Sc2IrCo in Fm-3m, neutral Co-on-Ir antisite, 32-atom cell; r²SCAN+rVV10; density of states within about 0.4 eV of the Fermi level: 0.400 states/eV per atom; spin polarisation near the Fermi level: -7.35 %; net spin moment of the cell: 3.183 μB; largest spin moment on one atom: 1.264 μB
Y3Pd12Ag in P4/mmm, neutral Pd vacancy (site 1 of 5), 32-atom cell, from the pure elements; HSE06 (remark: doubtful: it includes the strain energy of another functional's geometry); formation energy: 1.9 eV
Ta5Ru6Pt in Immm, #71, (001)-oriented surface, 12.7 Å film; r²SCAN+SOC (remark: doubtful: it includes the strain energy of another functional's geometry); surface energy: 2.9 J/m²
NbRhP in Pnma, #62, neutral phosphorus antisite on the niobium site (P_Nb), 24-atom cell, from the pure elements; PBEsol; formation energy: 2.2 eV